Computed values

| compound | symmetry | system | functional | remark | formation enthalpy [eV atom⁻¹] |
|---|---|---|---|---|---|
| Ta₅Te₂ | I4/mmm | 2D slab, 1 layer | PET-OMAD-S (machine-learned potential) | doubtful: it includes the strain energy of another functional's geometry | -0.18 |
| GaZnBa | Pnma | - | HSE06 hybrid DFT | doubtful: it includes the strain energy of another functional's geometry | -0.33 |
| NbAgCs₂S₄ | Fddd | - | DFT (PBEsol) | - | -1.08 |
| Pd₈WMoV₂ | I4/mmm | - | r2SCAN meta-GGA | - | -0.15 |
| ZnPd₂Sc₃ | P4/mmm | - | r²SCAN+SOC | doubtful: it includes the strain energy of another functional's geometry | -0.77 |
| Pd₇Mn₃ | C2/m | - | HSE06 hybrid DFT | not the ground state; doubtful: it includes the strain energy of another functional's geometry | -0.55 |
| CuNiSrSi | R3m | - | optPBE-vdW | doubtful: it includes the strain energy of another functional's geometry | -0.38 |
| CsRbV2N4 | F-43m | - | rSCAN | doubtful: it includes the strain energy of another functional's geometry | -0.91 |
| Fe₂Si₃Ge₅As₃P₅ | P1 | - | r²SCAN+rVV10 | doubtful: it includes the strain energy of another functional's geometry | -0.13 |
| ZnHg₂STe₂ | P3m1 | - | r2SCAN meta-GGA | - | -0.33 |
| LaIrZn | P-6m2 | - | PET-OMat-S (machine-learned potential) | - | -0.56 |
| Pt4Cu | I4/m | - | DFT (PBEsol) | - | -0.07 |